First-principles data

SrGaTaO5 (C2/c), (110) surface, 10.4 Å film | HSE06 | average nearest-neighbor distance ⟨d_NN⟩: 1.916 Å | film thickness t from the outermost nuclear positions: 8.763 Å | closest atom–atom distance: 1.797 Å
tetragonal Ti4N3(100) surface (I4/mmm), film thickness 4.2 Å | HSE06 | WF: 2.82 eV
tetragonal LaFeSi3 (I4mm), neutral Fe vacancy (V_Fe), 25 atoms/cell | PBEsol | density of electronic states g(E) within roughly 0.4 eV on either side of the Fermi level: 0.433 states/eV per atom
monoclinic Pb4Cd2Se3Te3 (Cm), In on the Pb site (In_Pb) (site 2 of 4), substitution level 1/12 | HSE06 | theoretical HOMO-LUMO energy gap ΔE_HL: 0.000 eV
tetragonal IrNiCu2(110) surface (P4mm), film thickness 5.5 Å | LDA | density of electronic states g(E) within roughly 0.2 eV on either side of the Fermi level: 1.271 states/eV per atom
monoclinic alumina (Al2O3) (P21/c) | HSE12s | theoretical direct gap E_g,dir: 6.644 eV [measured: Al2O3 (hR10, R-3c): band gap 8.7 eV (ceramic, >99% purity)]
Pb5Se4Te (Immm), (100) surface, 8.7 Å film | PBEsol | γ_surf: 0.35 J m-2
cubic Ba2TiFeO6 (Fm-3m), Mo on the Ti site (Mo_Ti), substitution level 1/4 | GAM (remark: doubtful: it includes the strain energy of another functional's geometry) | substitutional energy: 0.06 eV
monoclinic Ti5V3C2N2 (Cm) | PET-OMat-S (machine-learned potential) | formation enthalpy: -0.92 eV atom⁻¹
rhombohedral SrCaIrRh3 (R3m) | PBEsol+DMFT | theoretical E_g: 0.00 eV
TlSe-type InGaTe2 (I4/mcm), Ge on the Ga site (Ge_Ga), substitution level 1/8 | HSE06 (remark: doubtful: it includes the strain energy of another functional's geometry) | substitutional energy: 1.34 eV
monoclinic Sn2Ge3 (C2/m), neutral Ge vacancy (V_Ge) (site 1 of 3), 30-atom host supercell, Ge-rich regime | PET-MAD-S 1.6 (machine-learned potential) | energy of formation: 1.81 eV
triclinic MoRuCoAl9 (P1), neutral antisite Mo on the Al sublattice (Mo_Al) (site 3 of 5), 36 atoms/cell | PBEsol | density of electronic states g(E) within roughly 0.4 eV on either side of the Fermi level: 0.429 states/eV per atom | spin polarization near E_F: -26.33 % | net spin magnetic moment per cell: 2.904 μB | highest spin moment of any atom: 0.888 μB
hexagonal ScZrSnC(11-20) surface (P63mc), film thickness 5.0 Å | HSE06 | theoretical E_g: 0.00 eV
hexagonal Zr2N2Te(11-20) surface (P63/mmc), film thickness 7.3 Å | HSE06 | theoretical direct gap E_g,dir: 1.421 eV
tetragonal HgP2(001) surface (P43212), film thickness 9.8 Å | LDA | IP: 4.86 eV
trigonal MgPbSnSe3 (P3m1), Ga on the Sn site (Ga_Sn), substitution level 1/4 | LDA (remark: doubtful) | net spin magnetic moment per cell: 0.003 μB | highest spin moment of any atom: 0.000 μB
Heusler Co2MnGa (Fm-3m), Pt on the Ga site (Pt_Ga), substitution level 1/8 | PBEsol | substitutional energy: 1.45 eV
monoclinic Sc3HfTiN4 (C2/m) | r2SCAN+SOC | theoretical E_g: 0.00 eV
monoclinic NiTa2S6 (C2/m) | rVV10 | density of electronic states g(E) within roughly 0.2 eV on either side of the Fermi level: 0.158 states/eV per atom | polycrystalline shear modulus in the Voigt-Reuss-Hill approximation: 24.16 GPa | Hill-averaged Young's modulus: 62.05 GPa | ν_H: 0.284
monoclinic RbAgS3(001) surface (C2/c), film thickness 10.5 Å | r2SCAN | γ_surf: 0.14 J m-2
rhombohedral CsCrTe2 (R3m) | PBEsol+U | highest spin moment of any atom: 3.692 μB
trigonal AlBNP(11-20) surface (P3m1), film thickness 6.3 Å | LDA | theoretical E_g: 1.86 eV
cubic VMnAl2 (F-43m) | HISS | theoretical direct gap E_g,dir: 0.606 eV | hole effective mass m_h* harmonically averaged over directions: 0.447 m_0
orthorhombic RbLi2F3(100) surface (Immm), film thickness 9.6 Å | mBEEF | theoretical direct gap E_g,dir: 6.479 eV
trigonal RbAg3Se2 (P-3m1), Cl on the Se site (Cl_Se), substitution level 1/12 | r2SCAN+D4 (remark: doubtful: it includes the strain energy of another functional's geometry) | substitutional energy: 0.64 eV
hexagonal Ti2Sn (P63/mmc), Sb on the Sn site (Sb_Sn), 12.5% Sb doping | TASK | density of electronic states g(E) within roughly 0.4 eV on either side of the Fermi level: 0.750 states/eV per atom
Heusler FeCo2Ga, Ti on the Ga site (Ti_Ga), substitution level 1/8 | r2SCAN (remark: doubtful) | a-axis length: 5.690 Å | average of the 8 shortest interatomic distances from the doping site: 2.456 Å | relative change in volume per atom: 0.981 %
trigonal Nb2Ru(10-10) surface (P-3m1), film thickness 3.9 Å | r2SCAN+SOC (remark: doubtful: it includes the strain energy of another functional's geometry) | γ_surf: 2.66 J m-2
Co3Pt4Cu (P4/mmm) | HISS (remark: doubtful: the cells may be in different spin or electronic states, so their differences needn't come from the stated change) | density of electronic states g(E) within roughly 0.2 eV on either side of the Fermi level: 0.353 states/eV per atom | spin polarization near E_F: -37.20 % | highest spin moment of any atom: 2.491 μB
tetragonal SrAuZn2Ga (I4mm), neutral native Ga interstitial (Ga_i), 25 atoms/cell | TM | density of electronic states g(E) within roughly 0.4 eV on either side of the Fermi level: 0.384 states/eV per atom
NpSeO5, two-dimensional structure | PBEsol | electron affinity χ: 5.56 eV